With DFT-PBEsol, we obtain for Sc₃GaAlN₅ (R3m) (remark: without LO-TO splitting) a top optical phonon of 758 cm⁻¹.

Calculations on SrMgCdN₂ (I4mm) (same cell size and shape as SrMgZnN₂) with DFT-r2SCAN (remark: without LO-TO splitting) yield a top optical phonon of 795 cm⁻¹.

With DFT-r2SCAN, we obtain for Li2CdI4 (P-42m) (+1.2% biaxial strain in the (001) plane) (remark: without LO-TO splitting) a top optical phonon of 295 cm⁻¹.

Calculations on MgHg₂Zn₅Se₈ (P3m1) with DFT-PBEsol (remark: without LO-TO splitting) yield a top optical phonon of 319 cm⁻¹.

With DFT-HSE06, we obtain for Mg₄HgSe₂Te₃ (Imm2) (same cell size and shape as Mg₄MnSe₂Te₃) (remark: without LO-TO splitting) a top optical phonon of 303 cm⁻¹.

Calculations on RhCu₂In (P4/mmm) (+2.4% strain along [001], no Poisson relaxation) with DFT-r2SCAN (remark: without LO-TO splitting) yield a top optical phonon of 218 cm⁻¹.

Calculations on K2NiF4-type C2S (I4/mmm) ((100) in-plane biaxial strain of +2%) with PET-OMat-S (machine-learned potential) (remark: without LO-TO splitting) yield a top optical phonon of 740 cm⁻¹.

With vdW-DF3-opt1, we obtain for NbIr (P4/mmm) (remark: without LO-TO splitting) a top optical phonon of 205 cm⁻¹.

With DFT-PBEsol, we obtain for W2Cu (Fmmm) (remark: without LO-TO splitting) a top optical phonon of 226 cm⁻¹.

With rVV10, we obtain for Ga₅Al₃TeSe₇ (P3m1) (remark: without LO-TO splitting) a top optical phonon of 433 cm⁻¹.

With DFT-r2SCAN, we obtain for CsGdS₂ (P6₃/mmc) (remark: without LO-TO splitting) a top optical phonon of 279 cm⁻¹.

Calculations on Sr₂PtNi₃ (R3̄m) (same cell size and shape as Sr₂PtPd₃) with DFT-r2SCAN (remark: without LO-TO splitting) yield a top optical phonon of 148 cm⁻¹.

Calculations on L12 NiAu3 (Pm-3m) with DFT (LDA) (remark: without LO-TO splitting) yield a top optical phonon of 184 cm⁻¹.

Calculations on ZrHfSe₂Te₂ (P2/m) with HSE06+D3(BJ) (remark: without LO-TO splitting) yield a top optical phonon of 243 cm⁻¹.

Calculations on Y₂Co₂RhGe (C2/m) with DFT-PBEsol (remark: without LO-TO splitting) yield a top optical phonon of 292 cm⁻¹.

With DFT-PBEsol, we obtain for rhombohedral perovskite BiAlO₃ ((112̄0) in-plane biaxial strain of +0.8%) (remark: without LO-TO splitting) a top optical phonon of 710 cm⁻¹.